First-principles data

PBEsol gives Y3NiAl4 (Im-3m) (remark: doubtful: the cell and its end members may not have kept one structure) a formation energy referenced to the Pm-3m phases of YAl and NiAl of 305.4 meV atom⁻¹.